Calculated properties

Within r²SCAN ΔSCF on HSE06 geometries, an O atom (bonded to 1 H at 0.98 Å, 2 Al at 1.86 to 1.97 Å and 1 Zr at 2.69 Å; bonded to the added H; 1.2 Å into the amorphous Al2O3 from the interface) at interstitial H (charge +1; 1.5 Å into the amorphous Al2O3 from the interface) in a stack of interface model of orthorhombic Hf₀.₅Zr₀.₅O₂(100) on a-Al₂O₃ (remark: atoms' shifts narrowly missed their lab check; one small model of the interface; the alloy is an ordered stand-in; includes this model's interface dipole) is found to have a core-level O 1s binding-energy shift (relative to the mean line inside the orthorhombic Hf0.5Zr0.5O2 without the defect) of 2.77 eV.